With HSE06, we obtain for AlAsBGaInSb3 (Pm) a DOS within ~0.4 eV of E_F of 0.047 states/eV per atom and a ΔE_mix vs. Pm AlInGaBAs4 and Pm AlInGaBSb4 of 56.13 meV per atom.

With SCAN+rVV10, we obtain for MoS6SnW (Cm) (uniaxial strain ε = -1% along [010]) an E(ε) − E(0) of 1.272 meV per atom and a longitudinal stress in uniaxial tension (+) or compression (−) of -2.028 GPa.

With HSE06, we obtain for LaAl2Si2 (P-3m1) (remark: without LO-TO splitting) an ω_max(Γ) of 378 1/cm.

With PBEsol, we obtain for Li2O4PbRb2 (C2/m) a K_0 of 62 GPa.